Task: estimate the r2SCAN meta-GGA result for H interstitial in amorphous In-Ga-Zn-O (In:Ga:Zn = 3:1:2) (q = -1, H–In = 1.74 Å, nearest O at 2.88 Å from H) (remark: a learned potential made the glass; this method's wavenumbers just missed their lab check).
Answer: highest harmonic wavenumber of H 1706 cm-1 and Bader charge of H -0.36 e

Task: estimate the r2SCAN meta-GGA result for H interstitial in amorphous In-Ga-Zn-O (In:Ga:Zn = 5:1:3) (charge state -1, H bonded to two In atoms (1.96 and 1.96 Å), closest O 2.57 Å away from H) (remark: a learned potential made the glass; this method's wavenumbers just missed their lab check).
Answer: highest harmonic wavenumber of H 1378 cm-1 and Bader charge of H -0.49 e

Q: What does r2SCAN meta-GGA give for H interstitial in amorphous In-Zn-O (In:Zn = 2:1) (charge state -1, H bonded to two In atoms (1.81 and 1.91 Å), closest O 2.62 Å away from H) (remark: a learned potential made the glass; this method's wavenumbers just missed their lab check)?
A: The highest harmonic wavenumber of H is 1630 cm-1 and the Bader charge of H is -0.43 e.

Q: What does r2SCAN meta-GGA give for the V_O+H complex in a-InGaO with In:Ga = 3:1 (charge state -1, H–In bond lengths 1.97, 2.01 and 2.40 Å, nearest H–O distance 2.60 Å) (remark: a learned potential made the glass; this method's wavenumbers just missed their lab check)?
A: The highest harmonic wavenumber of H is 1191 cm-1 and the Bader charge of H is -0.52 e.

Q: What does r2SCAN meta-GGA give for one H trapped in an O vacancy in amorphous InGaZnO4 (defect charge +1, H bridging Ga and In at 1.70 and 2.00 Å respectively, H to nearest O 2.57 Å) (remark: a learned potential made the glass; this method's wavenumbers just missed their lab check)?
A: The highest harmonic wavenumber of H is 1372 cm-1 and the Bader charge of H is -0.47 e.

Task: estimate the r2SCAN meta-GGA result for single hydrogen atom at an oxygen vacancy site in amorphous In-Ga-Zn oxide, cation ratio In:Ga:Zn = 2:1:2 (charge -1, with H bonded to In at 1.77 Å, Zn at 1.97 Å, In at 2.36 Å, and 2.45 Å from the nearest O) (remark: a learned potential made the glass; this method's wavenumbers just missed their lab check).
Answer: highest harmonic wavenumber of H 1587 cm-1 and Bader charge of H -0.43 e

Task: estimate the r2SCAN meta-GGA result for interstitial H in amorphous In-Sn-Zn oxide (In:Sn:Zn = 3:1:2) (charge -1, with H bonded to Zn at 1.65 Å, Sn at 1.76 Å, and 2.37 Å from the nearest O) (remark: a learned potential made the glass; this method's wavenumbers just missed their lab check).
Answer: highest harmonic wavenumber of H 1974 cm-1 and Bader charge of H -0.41 e

Q: What does r2SCAN meta-GGA give for H interstitial in amorphous Ga-Zn-O (Ga:Zn = 5:1) (q = -1, H–Ga = 1.62 Å, nearest O at 2.43 Å from H) (remark: a learned potential made the glass; this method's wavenumbers just missed their lab check)?
A: The highest harmonic wavenumber of H is 1704 cm-1 and the Bader charge of H is -0.47 e.

Task: estimate the r2SCAN meta-GGA result for the V_O+H complex in a-InGaO with In:Ga = 1:1 (q = +1, H–Ga = 1.57 Å, nearest O at 2.66 Å from H) (remark: a learned potential made the glass; this method's wavenumbers just missed their lab check).
Answer: highest harmonic wavenumber of H 1825 cm-1 and Bader charge of H -0.40 e

Q: What does r2SCAN meta-GGA give for the V_O+H complex in a-InZnO with In:Zn = 1:2 (+1 charge state, H coordinated to one Zn (1.83 Å) and two In (1.95, 2.16 Å), nearest O 2.72 Å from H) (remark: a learned potential made the glass; this method's wavenumbers just missed their lab check)?
A: The highest harmonic wavenumber of H is 1279 cm-1 and the Bader charge of H is -0.49 e.

Task: estimate the r2SCAN meta-GGA result for the V_O+H complex in a-GaZnO with Ga:Zn = 1:5 (charge state -1, H bonded to two Zn atoms (1.69 and 1.88 Å), closest O 2.58 Å away from H) (remark: a learned potential made the glass; this method's wavenumbers just missed their lab check).
Answer: highest harmonic wavenumber of H 1324 cm-1 and Bader charge of H -0.46 e

Task: estimate the r2SCAN meta-GGA result for H interstitial in amorphous Ga-Zn-O (Ga:Zn = 1:1) (defect charge -1, H bridging Ga and Zn at 1.57 and 1.97 Å respectively, H to nearest O 2.40 Å) (remark: a learned potential made the glass; this method's wavenumbers just missed their lab check).
Answer: highest harmonic wavenumber of H 1906 cm-1 and Bader charge of H -0.43 e

Task: estimate the r2SCAN meta-GGA result for the V_O+H complex in a-InSiO with In:Si = 5:1 (charge state +1, H bonded to two In atoms (1.85 and 1.88 Å), closest O 2.58 Å away from H) (remark: a learned potential made the glass; this method's wavenumbers just missed their lab check).
Answer: highest harmonic wavenumber of H 1604 cm-1 and Bader charge of H -0.44 e

Q: What does r2SCAN meta-GGA give for H interstitial in amorphous In-Ga-Zn-O (In:Ga:Zn = 1:2:1) (-1 charge state, H coordinated to one Ga (1.65 Å) and two In (2.13, 2.44 Å), nearest O 2.39 Å from H) (remark: a learned potential made the glass; this method's wavenumbers just missed their lab check)?
A: The highest harmonic wavenumber of H is 1534 cm-1 and the Bader charge of H is -0.48 e.

Task: estimate the r2SCAN meta-GGA result for H_i in a-Ga2O3 (q = -1, H–Ga = 1.54 Å, nearest O at 2.48 Å from H) (remark: a learned potential made the glass; this method's wavenumbers just missed their lab check).
Answer: highest harmonic wavenumber of H 1999 cm-1 and Bader charge of H -0.41 e

Task: estimate the r2SCAN meta-GGA result for the V_O+H complex in a-InGaO with In:Ga = 1:5 (defect charge -1, H bridging Ga and In at 1.77 and 1.86 Å respectively, H to nearest O 2.51 Å) (remark: a learned potential made the glass; this method's wavenumbers just missed their lab check).
Answer: highest harmonic wavenumber of H 1414 cm-1 and Bader charge of H -0.43 e